Crystal, System, Theory, Remark, Result
interstitial O in amorphous In-Zn-O with an In/Zn atomic ratio of 1/2, "at a site where it rests at charge 0 as a peroxide ion, with O bonded to In at 2.18 Å, In at 2.23 Å, In at 2.32 Å, and O bonded to Zn at 2.02 Å, Zn at 2.05 Å, Zn at 2.27 Å", hybrid DFT (HSE06), "a learned potential made the glass; not checked against measurements, and a related check on crystals missed; a single hole may be bound too weakly; one site in one model; includes a lasting rearrangement of the glass; a lower form of another sort isn't counted", effective correlation energy U -1.09 eV
N on O's site in amorphous In-Zn oxide (In:Zn = 1:5), "at an O site originally bonded to Zn at 2.08 Å, Zn at 2.08 Å, In at 2.20 Å, In at 2.31 Å", HISS, "a learned potential made the glass; not checked against measurements, and a related check on crystals missed; a single hole may be bound too weakly; one site in one model", effective correlation energy U -0.16 eV
O2 as a molecular interstitial in an amorphous oxide with cation composition In:Ga = 1:2, void-adjacent site whose q = 0 configuration is triplet O2 with neither O metal-bound, DFT (r2SCAN), "a learned potential made the glass; not checked against measurements, and a related check on crystals missed; one site in one model", effective correlation energy U 0.39 eV
O-site N dopant in a-InGaZnO4, at an O site with original bond lengths of 1.83 and 1.85 Å (Ga–O) and 1.96 Å (Zn–O), DFT (r2SCAN), "a learned potential made the glass; not checked against measurements, and a related check on crystals missed; a single hole may be bound too weakly; one site in one model", effective correlation energy U 1.07 eV
titanium on the hafnium site near the interface of a-HfO2 on a-SiO2, "0.4 Å deep in the a-HfO2 layer measured from interface 2, bonded to 7 O", hybrid DFT (HSE06), one site in one model; includes a wider rearrangement of the stack; not converged with the cell's size; this method missed its lab check, effective correlation energy U (charge -2) -0.02 eV; effective correlation energy U (charge -3) 0.54 eV
interstitial H near the amorphous-SiO2-on-amorphous-InGaZnO4 interface (model 2), "site in a-SiO2 at 0.4 Å from interface no. 2, bound to 1 O in the +1 state and to 1 Zn in the -1 state", TASK, "one site in one model; the H stays a proton, with its electrons on the stack's own atoms; its depth differs with its charge; the same calculation in HSE06 missed its lab check", effective correlation energy U (charge 0) -2.49 eV
Si vacancy near the interface of HfO2/SiO2 on Si0.75Ge0.25(001) strained to Si, "1.7 Å into the Si0.75Ge0.25 from interface 1, the upper (001) face of Si0.75Ge0.25 against SiO2, at a site bonded to 1 Ge + 3 Si", HISS, one site in one model; a nearby site is lower; a lower state of another sort isn't counted; includes a wider rearrangement of the stack; the same calculation in HSE06 missed its lab check, effective correlation energy U (charge 0) 0.68 eV
interstitial hydrogen near the interface of a pseudomorphic Si0.5Ge0.5 layer on Si(001), "distance from interface 1 8.1 Å into Si0.5Ge0.5, charge +1 structure bonded to 1 Ge + 1 Si, charge -1 structure bonded to 1 Si", HISS, one site in one model; the same calculation in HSE06 missed its lab check, effective correlation energy U (charge 0) -0.75 eV
near-interface Ga dangling bond with three As back-bonds at HfO2/GaAs(110), "0.9 Å into the GaAs from interface 1, its upper (110) face against HfO2", DFT (r2SCAN), one site in one model; the same calculation in HSE06 failed its lab check on Si and SiC, effective correlation energy U (charge 0) 0.12 eV
peroxy linkage formed by self-trapped holes (charge state +2) in an amorphous oxide of In and Ga in the atomic ratio 3:1, "within a few Å of an O site at EV, initially d(O–Ga) = 1.81 Å and d(O–In) = 2.08, 2.09 Å", HSE06 (relaxed in HSE06), "a learned potential made the glass; not checked against measurements, and a related check on crystals missed; one site in one model", effective correlation energy U -0.67 eV
N on O's site in amorphous In-Ga-Zn oxide (In:Ga:Zn = 3:1:1), "at an O site originally bonded to Zn at 1.91 Å, In at 2.02 Å, In at 2.03 Å", HSE06 (relaxed in HSE06), "a learned potential made the glass; not checked against measurements, and a related check on crystals missed; one site in one model", effective correlation energy U -0.19 eV
an interstitial O2 molecule in amorphous Ga2O3, "at a site beside a void where it rests at charge 0 as a triplet O2 molecule, with O bonded to no metal, and O bonded to no metal", DD-PBE0, "a learned potential made the glass; not checked against measurements, and a related check on crystals missed; one site in one model", effective correlation energy U -0.02 eV
H interstitial close to the Si(110)/SiO2 interface, "3.4 Å into the Si from interface 2, bonded to 2 Si at charge +1, bonded to 1 Si at charge -1", TASK, one site in one model; its depth differs with its charge; the same calculation in HSE06 missed its lab check, effective correlation energy U (charge 0) 0.14 eV
O-vacancy defect near the Hf0.5Zr0.5O2(100) (orthorhombic)/SiO2 (amorphous) interface, "o-Hf0.5Zr0.5O2, 4.5 Å from interface 2, 1×Hf + 2×Zr coordination", DFT (r2SCAN), one site in one model; the same calculation in HSE06 missed its lab check, effective correlation energy U (charge +1) 0.55 eV; effective correlation energy U (charge 0) 0.97 eV; effective correlation energy U (charge -1) 0.06 eV
"H_i near the SiO2/Si0.75Ge0.25(110) interface, Si0.75Ge0.25 coherently strained to Si", "site in a-SiO2 at 5.2 Å from interface no. 2, bound to 1 O in the +1 state and to 1 Si in the -1 state", hybrid DFT (HSE06), one site in one model; this method missed its lab check, effective correlation energy U (charge 0) -1.12 eV
interstitial H near the interface of HfO2 on In-terminated InP(001), "1.5 Å into the InP from interface 2, the lower cation-terminated (001) face of InP against HfO2, bonded to 1 P at charge +1, bonded to 1 P at charge -1", DFT (r2SCAN), one site in one model; a charge may be bound only by the small cell; the same calculation in HSE06 missed its lab check, effective correlation energy U (charge 0) -0.16 eV
interstitial-type H defect near the boundary of non-crystalline HfO2 on non-crystalline InGaZn4O7, "2.7 Å from interface 1 in a-HfO2, bonded to 1 O for q = +1 and to 1 Ga + 1 Zn for q = -1", DFT (r2SCAN), one site in one model; its depth differs with its charge; the same calculation in HSE06 missed its lab check, effective correlation energy U (charge 0) -4.19 eV
substitutional N on the O site in amorphous In-Ga-O (In:Ga = 1:1), "in place of an O atom that had three Ga nearest neighbors at 1.85, 1.88 and 2.04 Å", HISS, "a learned potential made the glass; not checked against measurements, and a related check on crystals missed; a single hole may be bound too weakly; one site in one model", effective correlation energy U -0.21 eV
C vacancy (V_C) near the interface of SiO2 with the polar basal faces of 4H-SiC, "4H-SiC(0001)/SiO2, Si face, interface 1, 1.3 Å inside the SiC, site coordination 4 Si", hybrid DFT (HSE06), one site in one model; includes a wider rearrangement of the stack; this method missed its lab check, effective correlation energy U (charge -1) -0.16 eV
N on O's site in amorphous In-Zn oxide (In:Zn = 2:1), "at an O site originally bonded to Zn at 2.09 Å, In at 2.15 Å, In at 2.17 Å, In at 2.21 Å", DFT (r2SCAN), "a learned potential made the glass; not checked against measurements, and a related check on crystals missed; a single hole may be bound too weakly; one site in one model; in a larger cell the conduction band may take its electrons", effective correlation energy U 0.07 eV
O2 as a molecular interstitial in an amorphous oxide with cation composition In:Ga = 1:5, "void-adjacent site where it sits as triplet O2 in charge state 0, one O not bonded to any metal, the other bonded to Ga at 2.34 Å", HISS, "a learned potential made the glass; not checked against measurements, and a related check on crystals missed; one site in one model", effective correlation energy U 0.88 eV
interstitial O in amorphous In-Zn-O with an In/Zn atomic ratio of 5/1, "at a site where it rests at charge 0 as a peroxide ion, with O bonded to In at 2.31 Å, In at 2.36 Å, In at 2.42 Å, and O bonded to Zn at 2.06 Å, In at 2.20 Å, In at 2.39 Å", HISS, "a learned potential made the glass; not checked against measurements, and a related check on crystals missed; a single hole may be bound too weakly; one site in one model; a lower form of another sort isn't counted", effective correlation energy U -1.72 eV
SiO2-covered Si(110) capped with HfO2, "Si dangling bond (backed by three Si, a centre of the Pb family) near the interface, d = 0.9 Å into Si, interface 4: lower Si(110)/SiO2", DFT (r2SCAN), one site in one model; the same calculation in HSE06 failed its lab check, effective correlation energy U (charge 0) 0.82 eV
one N atom replacing one O atom in amorphous In-Ga-Zn oxide (In:Ga:Zn atomic ratio 2:3:1), "where the host O atom was bonded to Ga at 1.88 and 2.02 Å, to Zn at 2.12 Å and to In at 2.22 Å", HISS, "a learned potential made the glass; not checked against measurements, and a related check on crystals missed; a single hole may be bound too weakly; one site in one model", effective correlation energy U 0.57 eV